Calculations on gaseous WSCl (name: chlorosulfidotungsten) with ωB97X-D3(BJ) yield a Hirshfeld partial charge on tungsten of 0.39 e, a Hirshfeld partial charge on sulfur of -0.21 e, a Hirshfeld partial charge on chlorine of -0.18 e, an unpaired spin population on tungsten from Hirshfeld analysis of 3.03, an unpaired spin population on sulfur from Hirshfeld analysis of -0.09 and an unpaired spin population on chlorine from Hirshfeld analysis of 0.06.
With HSE06-D3(BJ)//r²SCAN+rVV10, we obtain for the etch reaction 1/2 In2O3(s) + 3 HCl(g) + N2H4(g) → InCl3(N2H4)(g) + 1.5 H2O(g) of In2O3(s) (Ia-3) (remark: only r2SCAN+rVV10 has a lab check's verdict; the last uptake includes an O atom's return to its site) an energy change of the overall reaction per etched atom of -1.61 eV.
With transition-state theory on r²SCAN-D4//PBE0-D3(BJ), we obtain for the gas-phase reaction Zn(NMe2)2 → ZnH(NMe2) + MeN=CH2 (remark: not checked against measurements) a log10 of the high-pressure-limit rate constant in s⁻¹ at 200 °C of -4.5, a log10 of the high-pressure-limit rate constant in s⁻¹ at 300 °C of -1.2 and a log10 of the high-pressure-limit rate constant in s⁻¹ at 400 °C of 1.0.
With rev-vdW-DF2//r²SCAN+rVV10, we obtain for the removal of one surface atom as Ru(g) on initially clean Ru(0001) after adsorption of 7.9 H atoms per nm² (0.76 nm² slab cell) (remark: not checked against measurements; an upper bound) an energy cost of removal at the easiest site found, with any ligands abstracted from the surface of 8.74 eV.
With DFT-PBEsol, we obtain for the band of the antisymmetric deformation of CH3 bonded to O (mixed with the antisymmetric deformation of CH3 bonded to C; 2 modes per cell) at the reacting site after the step O-H* + Hf(MeCp)2Me(OMe) → O-Hf(MeCp)2(OMe)* + CH4 on hydroxylated alpha-Al2O3 (0001) carrying 15.3 × 10¹⁴ bridging OH/cm² (1.4 nm² per periodic cell) (remark: not checked against measurements; the product may have lower forms) an infrared intensity per cell for polarization perpendicular to the surface of 1.4 km/mol.
With transition-state theory on r²SCAN+rVV10 (no better than guessing on published processes), we obtain for the initial uptake of bis(ethylcyclopentadienyl)ruthenium after the inhibitor bis(dimethylamino)dimethylsilane (100 Pa; a layer with a one-molecule gap in each cell wherever it stays, which leaves SiOCH with none) on bare Mo(110) versus methylated amorphous SiO2 (a model of SiOCH), with 2.8 Si-CH3 and 1.4 OH per nm² (precursor at 10 Pa) (remark: this method missed its lab check on sticking probabilities; first steps on ideal surfaces, not a film's selectivity; one patch of a glass that a learned potential made; the slab may have a lower form; this approach missed its lab check on selectivity; uptake on Mo(110) may be too high; uptake on SiOCH may be too high) a log10 of the uptake rate ratio of Mo(110) to SiOCH at 250 °C of 18.6 and a log10 of the uptake rate ratio of Mo(110) to SiOCH at 350 °C of 15.6.
With HSE06 on r²SCAN geometries, we obtain for an O atom (neighbours In at 2.07 Å (which has 4 O), In at 2.16 Å (5 O), In at 2.18 Å (6 O); 3.63 Å from the defect) at an O vacancy holding two H (charge 0; as two H on metals; the missing O was bonded to 2 Ga and 2 Zn; nearest metals Ga at 1.8 Å, Zn at 2.1 Å, Ga at 2.7 Å, Zn at 2.7 Å and Zn at 3.6 Å) in low-density amorphous InGaZnO4 (5.24 g/cm³) (remark: such values missed their lab check; a learned potential made the glass; includes a lasting rearrangement of the glass) a C_Q(¹⁷O) of 4.96 MHz and a η (EFG) of 0.25.
With PBEsol ΔSCF on r²SCAN+rVV10 geometries, we obtain for a Cl atom (in Cl3Hf; bonded to Hf) of the adsorbed product of the step HfCl4 → HfCl3* + Cl* on bare W(110) surface (surface concentration Γ = 0.88 nm⁻²) (remark: not checked against measurements; the product may have lower forms; a charge-transfer final state, so the main line may lie higher) a Cl 2p3/2 binding energy plus the adsorbate-free surface's work function minus the 2p3/2 binding energy of Cl bonded to Hf in gaseous HfCl4 of -2.41 eV.